Computed values

TaCSi (Fdd2, #43), pressurized to 1.5 GPa / GGA-PBE / volume per atom: 12.2 Å³ per atom
VFeO3 (R3, #146) / PET-OMat-S (machine-learned potential) / volume per atom: 10.6 Å³ per atom
3R-MoSSe (R3m, #160), +2% [11-20] uniaxial strain / SevenNet-l3i5+D3(BJ) (machine-learned potential) / volume per atom: 18.4 Å³ per atom
GeSSe (C2, #5) / SevenNet-0 (machine-learned potential) (remark: doubtful: it relaxed to a cell whose proportions differ from the given one's by over 8%) / volume per atom: 27.5 Å³ per atom
Sc2TaNbO8 (I-4, #82), (001) plane strained biaxially by -2% / r²SCAN / volume per atom: 10.6 Å³ per atom
W2CSi (R-3m, #166) / GGA-PBEsol / volume per atom: 12.6 Å³ per atom
InGa2PBi2 (I-4m2), +2% uniaxial strain along [100] / GGA-PBEsol / volume per atom: 29.4 Å³ per atom
KTi2CP (P4mm, #99), (110) plane strained biaxially by -0.75% / MACE-MPA-0 (machine-learned potential) / volume per atom: 21.2 Å³ per atom